| compound | system | method | remark | result |
|---|---|---|---|---|
| amorphous In₂O₃ (a-In₂O₃) | In atom (bonded to 5 O; 2.82 Å from the defect) at an O vacancy holding one H (charge -1; as H on metal; the missing O was bonded to 3 In; nearest metals In at 1.4 Å, In at 1.9 Å, In at 2.3 Å, In at 3.1 Å and In at 3.8 Å) | r²SCAN | such values missed their lab check, which had only other elements; a learned potential made the glass; metals trap two of the electrons, and in HSE06 such forms are almost never as stable as charge +1 | ¹¹⁵In C_Q 257 MHz; electric field gradient asymmetry parameter 0.05 |
| amorphous InGaZnO₄ (a-InGaZnO₄) | In atom (bonded to 5 O; 2.93 Å from the defect) at interstitial H (charge -1; as a hydroxyl; nearest metals Ga at 2.4 Å, In at 2.5 Å, In at 2.7 Å, In at 2.9 Å and In at 3.1 Å) | HSE06 on r2SCAN geometries | such values missed their lab check, which had only other elements; a learned potential made the glass; metals trap two of the electrons, and in HSE06 such forms are almost never as stable as charge +1; includes a lasting rearrangement of the glass; the sign means little, as η is near 1 | ¹¹⁵In C_Q -146 MHz |
| amorphous oxide of In and Zn in the atomic ratio 1:1 | In atom (bonded to 5 O; 3.05 Å from the defect) at interstitial H (charge -1; as a hydroxyl; nearest metals In at 2.6 Å, In at 2.6 Å, Zn at 2.7 Å, In at 2.7 Å and Zn at 2.7 Å) | LAK on r2SCAN geometries | such values missed their lab check, which had only other elements; a learned potential made the glass; the structure isn't a minimum in HSE06; it may ionize in a larger cell; metals trap two of the electrons, and in HSE06 such forms are almost never as stable as charge +1; includes a lasting rearrangement of the glass | ¹¹⁵In C_Q -300 MHz |
| amorphous mixed oxide of indium, gallium and zinc in the atomic proportions 2:1:3 | In atom (neighbours O at 1.99, 2.02, 2.12, 2.18 and 2.56 Å; nearest metal Zn at 3.20 Å; 2.36 Å from the defect) at an O vacancy (charge +2; the missing O was bonded to 1 In, 1 Ga and 2 Zn; nearest metals Zn at 2.1 Å, Zn at 2.1 Å, In at 2.4 Å, Ga at 2.6 Å and In at 3.0 Å) | HSE06 on r2SCAN geometries | such values missed their lab check, which had only other elements; a learned potential made the glass | ¹¹⁵In C_Q -461 MHz; electric field gradient asymmetry parameter 0.32 |
| amorphous In-Ga-Zn oxide (In:Ga:Zn = 3:1:1) | In atom (bonded to 6 O at 2.15 to 2.32 Å), defect-free, quenched sample 3 | LAK on r2SCAN geometries | such values missed their lab check, which had only other elements; a learned potential made the glass | ¹¹⁵In C_Q -140 MHz |
| amorphous mixed oxide of indium, gallium and zinc in the atomic proportions 10:1:1 | In atom (bonded to 5 O at 2.05 to 2.29 Å), pristine, quenched model 3 | LAK on r2SCAN geometries | such values missed their lab check, which had only other elements; a learned potential made the glass; the sign means little, as η is near 1 | ¹¹⁵In C_Q -266 MHz |
| amorphous oxide of In and Ga in the atomic ratio 1:2 | In atom (bonded to 5 O at 2.09 to 2.21 Å), pristine, quenched model 2 | r²SCAN | such values missed their lab check, which had only other elements; a learned potential made the glass | ¹¹⁵In C_Q 125 MHz; electric field gradient asymmetry parameter 0.59 |
| amorphous In-Ga-Zn oxide (In:Ga:Zn = 2:1:2) | In atom (with a share of the trapped electrons; neighbours O at 2.17, 2.17, 2.37, 2.47 and 2.56 Å; nearest metal In at 2.79 Å; 3.9 Å from the defect) at an O vacancy holding one H (charge -1; as H on metal; the missing O was bonded to 1 In, 1 Ga and 1 Zn; nearest metals Ga at 1.9 Å, Zn at 1.9 Å, In at 2.2 Å, In at 3.5 Å and Ga at 3.5 Å) | HSE06 on r2SCAN geometries | such values missed their lab check, which had only other elements; a learned potential made the glass; it may ionize in a larger cell; metals trap two of the electrons, and in HSE06 such forms are almost never as stable as charge +1 | ¹¹⁵In C_Q -369 MHz; electric field gradient asymmetry parameter 0.59 |